Calculated properties

## GaSc₂YN₄ in No. 123
GW (G₀W₀@PBE) results
calculated band gap: 0.95 eV

## Sn₂In₃Pt₃ in No. 25, +0.5% biaxial strain parallel to (100)
PBE results
remark: doubtful
density of states within about 0.2 eV of the Fermi level: 0.396 states/eV per atom

## InScN₂ in No. 166, uniaxial [0001] strain of +3%
r²SCAN results
mean electron effective mass: 0.68 m_e

## AlGaB₂N₄ in No. 156, P = 4 GPa
rev-vdW-DF2 results
change in volume: -24.60 %

## AlB₂ in No. 191, -4.5% (0001) biaxial strain, out-of-plane dimension fixed
PBEsol results
lowest optical phonon at the zone centre (negative if imaginary): 356.4 cm⁻¹

## tetragonal BaO₂
PBE results
mean electron effective mass: 0.57 m_e

## Co₂Ir in No. 156, -2% biaxial strain parallel to (0001)
PBE results
lattice constant a: 2.591 Å
lattice constant c: 12.44 Å
density: 14.24 g/cm³
mean distance to the nearest neighbour: 2.527 Å
shortest distance from Co to its first shell of neighbours: 2.457 Å
longest distance from Co to its first shell of neighbours: 2.623 Å

## ZrMoN2 in P-3m1, -1% uniaxial strain along [0001]
PBEsol results
lattice constant a: 2.946 Å
lattice constant c: 5.752 Å
density: 8.266 g/cm³
mean distance to the nearest neighbour: 2.202 Å
shortest distance from Zr to its first shell of neighbours: 2.280 Å
longest distance from Zr to its first shell of neighbours: 2.280 Å